Computed values

compound  space group  theory  theoretical lowest direct band-gap energy E_dir [eV]
BIn2N3  P3m1, No. 156  HSE06@PBE  1.273